Within DFT (r2SCAN), Ti2Tl3 [Fdd2] (remark: doubtful) is found to have a maximum first-shell bond length around thallium of 3.437 Å.

Within DFT (PBEsol), Rb2TlTb3S6 [C2/m] (at 1 GPa) is found to have a maximum first-shell bond length around thallium of 3.203 Å and a ΔV/V of -2.064 %.

Within DFT (PBEsol), KTlO [C2/m] (-3.6% uniaxial strain along [010]) is found to have a maximum first-shell bond length around thallium of 2.396 Å and a mean transverse strain ε_trans of 0.867 %.

Within DFT (r2SCAN), C4 F2 O2 Tl1 [P-1, triclinic] (+1.5% uniaxial strain along [010]) is found to have a maximum first-shell bond length around thallium of 3.281 Å and a mean transverse strain ε_trans of -0.446 %.